RPBE on r2SCAN geometries predicts that Au diffusion by exchange with a vacancy in Ti3SiC2 [P63/mmc] (Si-site substitutional–vacancy pair, vacancy also on the Si site) (remark: the same calculation in r2SCAN missed its lab check; diffusion in real samples may be far faster) has an activation energy of diffusion with equilibrium vacancies, referenced to bulk Si of 2.54 eV.

DD-PBE0 on HSE06 geometries gives the H-vacancy pair (H_i–V_Al) in theta-Al2O3 [C2/m] (charge -1, spin 1/2, on the Al site with 4 O at a mean 1.77 Å, about Cs symmetry, nucleus: Al with 4 O at 1.75 to 1.80 Å, 4.32 Å from the atom with the most spin, mean of 2 alike) (remark: the isotropic part lacks core polarization) an isotropic hyperfine parameter a for ²⁷Al of 0.58 MHz and a ²⁷Al anisotropic hyperfine constant b (A∥ = a + 2b) of 0.32 MHz.

RPBE on rescaled r2SCAN geometries predicts that a free-standing (100) nanofilm (thickness 1.18 nm) of Mo3Al [Pm-3n] (9-atomic-layer film, mixed Al–Mo termination at each surface) has a DOS at EF of 0.779 states/(eV atom).

ωB97M-V//ωB97X-D3(BJ) predicts that the gas-phase reaction Mo(MeCp)(CO)(NO) + C6H5OH → MoH(OC6H5)(MeCp)(CO)(NO) (second reactant: a molecular model of a phenolic hydroxyl; surface modeled: an oxidised carbon mask, or a resist) has an Eckart transmission coefficient for the highest-energy transition state at 100 °C of 1, an Eckart transmission coefficient for the highest-energy transition state at 200 °C of 1, an Eckart transmission coefficient for the highest-energy transition state at 300 °C of 1 and an Eckart transmission coefficient for the highest-energy transition state at 400 °C of 1.

RPBE on r2SCAN geometries gives the recoil ejection of Cu from the surface of H-modified Cu(111) (9.1 H nm⁻² added to the bare surface) (surface-normal outward recoil, Cu with 9 Cu-Cu / 2 Cu-H bonds to the surface, 0.93 Å below the topmost atom, lateral cell 0.66 nm², 0 K) (remark: the same calculation in r2SCAN missed its lab check on differences between elements' cohesive energies) an unrelaxed removal energy of neutral Cu (all atoms fixed) of 3.78 eV.

rev-vdW-DF2 gives the band of the Ta-Cl stretch of Cl bonded to Ta (one mode per cell) at the reacting site after the step O-H* + TaCl5 → O-TaCl4* + HCl on HfO2(-111) (monoclinic, hydroxylated, terminal OH 2.3/nm², bridging OH 2.3/nm²) (in-plane cell area of 1.3 nm²) (remark: such values missed their lab check in r2SCAN+rVV10; the product may have lower forms) a harmonic normal-mode frequency of 364 1/cm.

ωB97M-V/SMD//B3LYP-D4 with no outer waters predicts that the aqueous species La(C2H7O7P2)(H2O)7²⁺ (capped square antiprismatic, singlet, ligand bound by 2 phosphoryl O, protonated at alcohol O and phosphoryl O ×3; ligand, in any protonation state: 1-hydroxyethane-1,1-diphosphonate) has a q_IAO(La) of 1.68 e, an IAO charge on the 1-hydroxyethane-1,1-bisphosphonate ligand of -0.49 e, a ⟨q_IAO⟩ of the H₂O ligands of 0.12 e and an intrinsic atomic orbital (IAO) charge of the most positive hydrogen of 0.450 e.

optB88-vdW//rev-vdW-DF2 predicts that the surface reaction ZrBr4* + AlCl2* → AlBrCl2* + ZrBr3* on an Al-terminated (110) slab of D0_23 ZrAl3 (remark: this method puts whole depositions too far uphill) has a reaction energy E_rxn, non-interacting separate adsorbates of 0.38 eV.

HSE06 ΔSCF on r2SCAN+rVV10 geometries predicts that a Ga atom (in CH3Ga; bonded to C, and to 3 O of the surface) of the adsorbed product of the step O-H* + O-GaMe2* → (O)2GaMe* + CH4 (earlier: GaMe3 binds at O-H and loses Me as CH4) on hydroxylated wurtzite ZnO(0001) (5.6 bridging OH/nm²) (surface coverage 0.92 nm⁻²) (remark: its lab check passed, but had no case like this; the slab has an unscreened polarization field; the slab's own field lowers the top's lines by roughly 0.2 eV against the substrate's; its calibration, in a metal, may not carry over; the product may have lower forms) has a Ga 2p3/2 binding energy (referenced to the vacuum level of the adsorbate-free surface, calibrated to one measured line) of 1119.92 eV.

HSE06-D3(BJ) on r2SCAN+rVV10 geometries predicts that a bilayer of BiTeBr (Te-Bi-Br from the bottom) midway between AbC AcB and AbC BaC stacking (stacking written from the bottom layer up, anion sites capitalized) (remark: not checked against measurements; sensitive to the layer spacing, which this method didn't relax) has a total energy relative to the AbC AcB stacking of 27.63 meV per unit cell.

r2SCAN+rVV10 gives tin substituting for molybdenum next to one hydrogen adatom in free-standing monolayer 2H-MoS2 (remark: not checked against measurements) a formation energy when neutral (from α-Sn, H2 gas and bcc Mo) of 5.26 eV.

r2SCAN+rVV10 predicts that the band of the symmetric C-H stretch of CH3 bonded to C (2 modes per cell) at the reacting site before the step N-Hf(NH2)(NEtMe)2* + NH3 → N-Hf(NH2)2(NEtMe)* + HNEtMe (earlier: Hf(NEtMe)4 binds at N-H and loses NEtMe as HNEtMe, then NH3 replaces the grafted group's NEtMe with NH2, releasing HNEtMe) on β-Si3N4(0001) (NH2: 6.0 nm⁻², NH: 6.0 nm⁻²) (in-plane cell area of 1.5 nm²) (remark: not checked against measurements) has an IIR per cell (E ⊥ surface) of 1.7 km/mol.